Simulation summary

orthorhombic GaPtLa in Pnma, no. 62, relaxed using the r2SCAN functional, b the shortest axis and c the longest; LAK; average carrier speed at the Fermi level 4.43 ×10⁵ m/s
tetragonal BeAu<sub>2</sub> in I4/mmm, no. 139, r²SCAN geometry; HSE06 hybrid DFT; average carrier speed at the Fermi level 14.7 ×10⁵ m/s
B1 LaTe, r²SCAN geometry; r2SCAN meta-GGA (remark: without dispersion, so weakly bound layers or chains may lie too far apart); average carrier speed at the Fermi level 7.08 ×10⁵ m/s
cubic PbY<sub>3</sub>C in Pm-3m, no. 221, r²SCAN geometry; r2SCAN with spin–orbit coupling; average carrier speed at the Fermi level 4.54 ×10⁵ m/s
NaCl-type LaSe, r²SCAN geometry; HSE06 hybrid DFT (remark: without dispersion, so weakly bound layers or chains may lie too far apart); average carrier speed at the Fermi level 9.35 ×10⁵ m/s
orthorhombic Ga<sub>9</sub>Pd<sub>2</sub>Lu<sub>3</sub> in Immm, no. 71, r²SCAN geometry, a < b < c setting; HSE06 hybrid DFT; average carrier speed at the Fermi level 7.34 ×10⁵ m/s
LaAuGe in P63mc, r2SCAN structure; HSE06 hybrid DFT; average carrier speed at the Fermi level 4.98 ×10⁵ m/s
rhombohedral PbInRh<sub>3</sub>S<sub>2</sub> in R-3m, no. 166, r²SCAN geometry; r2SCAN meta-GGA; average carrier speed at the Fermi level 3.86 ×10⁵ m/s
Heusler InPd<sub>2</sub>Lu, r²SCAN geometry; GGA-PBEsol; average carrier speed at the Fermi level 7.73 ×10⁵ m/s
tetragonal Sn<sub>2</sub>Ni<sub>2</sub>La in I4/mmm, no. 139, r²SCAN geometry; LAK; average carrier speed at the Fermi level 5.39 ×10⁵ m/s
rock-salt HfN, r²SCAN geometry; r2SCAN meta-GGA; average carrier speed at the Fermi level 11.7 ×10⁵ m/s
Ca2Cu in Pnma, r2SCAN structure, axes b < a < c; HSE06 hybrid DFT (remark: without dispersion, so weakly bound layers or chains may lie too far apart); average carrier speed at the Fermi level 6.08 ×10⁵ m/s